Computed values

the SiH(OH)-Si + H2SO5 reaction (aqueous Si-Si oxidation, Si(100) modeled as an edge of the H-terminated Si10 cage) (3 more explicit waters, c(etchant) = 1 mol/L, etchant preassembled, oxidation in multiple steps) was studied in LC-ωPBE-D3(BJ)/SMD//B3LYP-D4 (remark: this method missed its lab check), where its G(reactant complex) − G(separated reactants) at 25 °C equals 16.1 kJ/mol, its ΔG‡(TS1) relative to separated reactants (Si–O formation + 2 H transfers, 25 °C) equals 103.5 kJ/mol, its free energy of the adduct intermediate relative to the isolated reactants at 25 °C equals 95.9 kJ/mol, its Gibbs energy at 25 °C of the second activated complex (formation of Si–O, scission of Si–Si and O–O, transfer of hydrogen) taking the separated reactants as zero equals 116.2 kJ/mol and its Gibbs energy ΔG of the post-reactive complex relative to the reactants at infinite separation (25 °C) equals -478.9 kJ/mol. the aqueous cleavage of the Si-N bond of Si(NHSiH3)F2-NHSiH3 (a cluster model of silicon nitride) by HO2⁻ (keeping its O-O bond) (3 further explicit waters, etchant at 1 mol/L, associative path) was studied in ωB97M-V/C-PCM//B3LYP-D4 (remark: this method missed its lab check), where its G(reactant complex) − G(separated reactants) at 25 °C equals 16.2 kJ/mol, its Gibbs free energy of the first transition state (Si-O bond formation) relative to the separated reactants at 25 °C equals 25.3 kJ/mol, its Gibbs energy change from the separated reactants to the first intermediate (adduct) at 25 °C equals -37.2 kJ/mol, its relative Gibbs energy of the adduct INT2 (25 °C, separated reactants as zero) equals 4.0 kJ/mol, its Gibbs free energy change from the isolated reactants to transition state 3 (silicon–nitrogen bond scission) at 25 °C equals 14.0 kJ/mol and its Gibbs energy ΔG of the post-reactive complex relative to the reactants at infinite separation (25 °C) equals -62.6 kJ/mol. Within PBE0-D3(BJ)/SMD//B3LYP-D4, Ge–O scission by HF2⁻(aq) in the Ge(OH)3-OSiH3 cluster representing the oxide of SiGe (1 extra explicit H2O, etchant concentration 1 mol/L, stepwise via adduct) (remark: this method missed its lab check; with so few waters the separated reactants lie too high, so the etchant seems too reactive) is found to have a G(reactant complex) − G(separated reactants) at 25 °C of 8.6 kJ/mol, a Gibbs free energy of the first transition state (Ge-F bond formation) relative to the separated reactants at 25 °C of 21.4 kJ/mol, a free energy of the adduct intermediate relative to the isolated reactants at 25 °C of 11.1 kJ/mol, a free energy of the second transition state (Ge–O bond breaking and hydrogen transfer) with respect to the isolated reactants at 25 °C of 27.3 kJ/mol and a Gibbs energy ΔG of the post-reactive complex relative to the reactants at infinite separation (25 °C) of -1.4 kJ/mol. Si-H bond scission in Si(OSiH3)(SiH3)2-H by HF2⁻ with NH4⁺ in aqueous solution (model of silicon's native oxide) (associative mechanism, 3 additional explicit waters, preformed etchant complex at 1 mol/L) was studied in r²SCAN-D4/SMD//B3LYP-D4 (remark: this method missed its lab check), where its G(reactant complex) − G(separated reactants) at 25 °C equals 29.1 kJ/mol, its ΔG‡(TS1) relative to separated reactants (Si–F formation + 2 H transfers, 25 °C) equals 40.5 kJ/mol, its free energy of the adduct intermediate relative to the isolated reactants at 25 °C equals 37.9 kJ/mol, its Gibbs free energy of TS2 (Si–H bond cleavage with H transfer) relative to the separated reactants at 25 °C equals 52.5 kJ/mol and its Gibbs energy ΔG of the post-reactive complex relative to the reactants at infinite separation (25 °C) equals -69.2 kJ/mol. Within PBE0-D3(BJ)/SMD//B3LYP-D4, the aqueous cleavage of the Si-N bond of Si(NHSiH3)F2-NHSiH3 (a cluster model of silicon nitride) by H2F3⁻ (3 further explicit waters, etchant at 1 mol/L, associative path) (remark: this method missed its lab check) is found to have a G(reactant complex) − G(separated reactants) at 25 °C of 25.2 kJ/mol, a free energy of TS1 (Si–F formation with H transfer) relative to the isolated reactants at 25 °C of 46.9 kJ/mol, a Gibbs energy change from the separated reactants to the first intermediate (adduct) at 25 °C of 9.9 kJ/mol, a ΔG(TS2, 2 H transfers) vs. separated reactants at 25 °C of 8.3 kJ/mol, a relative Gibbs energy of the adduct INT2 (25 °C, separated reactants as zero) of -1.4 kJ/mol and a Gibbs free energy of TS3 (Si–F bond formation with H transfer) relative to the separated reactants at 25 °C of 19.5 kJ/mol. Within PBE0-D3(BJ)/SMD//B3LYP-D4, H3PO4-assisted hydrolysis of the Si–O bond in Si(OH)3-OTi(OH)3 (titanium silicate cluster model) in aqueous solution (explicit solvation by 3 further H2O, 1 mol dm⁻³ etchant, by an associative mechanism) (remark: this method missed its lab check; includes the metal's uptake of water; the metal may hold too few waters; forms with a further bridge, which can be much lower, were left out) is found to have a G(reactant complex) − G(separated reactants) at 25 °C of -20.2 kJ/mol, a ΔG‡(TS1) relative to separated reactants (Si–O formation + 2 H transfers, 25 °C) of 54.2 kJ/mol, a free energy of the adduct intermediate relative to the isolated reactants at 25 °C of 50.0 kJ/mol, a ΔG of TS2 vs. separated reactants (Si–O cleavage, 25 °C) of 67.1 kJ/mol and a Gibbs energy ΔG of the post-reactive complex relative to the reactants at infinite separation (25 °C) of 9.6 kJ/mol. Within LC-ωPBE-D3(BJ)/SMD//B3LYP-D4, the aqueous cleavage of the Si-H bond of Si(SiH3)F2-H (a cluster model of silicon) by NH2O⁻ (3 further explicit waters, etchant at 1 mol/L, associative path) (remark: this method missed its lab check) is found to have a G(reactant complex) − G(separated reactants) at 25 °C of 27.7 kJ/mol, a Gibbs energy change from the separated reactants to the first intermediate (adduct) at 25 °C of -59.2 kJ/mol, a G(TS2) − G(separated reactants) for the Si–O bond-forming and H-transfer step at 25 °C of -14.8 kJ/mol, a relative Gibbs energy of the adduct INT2 (25 °C, separated reactants as zero) of -34.8 kJ/mol, a Gibbs free energy of TS3 relative to separated reactants (Si–H cleavage and H transfer, 25 °C) of -8.9 kJ/mol and a Gibbs energy ΔG of the post-reactive complex relative to the reactants at infinite separation (25 °C) of -137.9 kJ/mol. H3O⁺-mediated acid hydrolysis of Si(OH)3-F at the silicon–fluorine bond in aqueous media (explicit solvation by 4 further H2O, 1 mol dm⁻³ etchant, by an associative mechanism) was studied in ωB97M-V/SMD//B3LYP-D4 (remark: this method missed its lab check; probably too high, as the hydronium must stay beside the bond), where its G(reactant complex) − G(separated reactants) at 25 °C equals 19.6 kJ/mol, its Gibbs free energy of the first transition state (Si-O bond formation) relative to the separated reactants at 25 °C equals 46.8 kJ/mol, its free energy of the adduct intermediate relative to the isolated reactants at 25 °C equals 41.5 kJ/mol, its ΔG(separated reactants → TS2) for Si–F bond cleavage with 3 transfers of H at 25 °C equals 90.1 kJ/mol and its Gibbs energy ΔG of the post-reactive complex relative to the reactants at infinite separation (25 °C) equals 52.6 kJ/mol.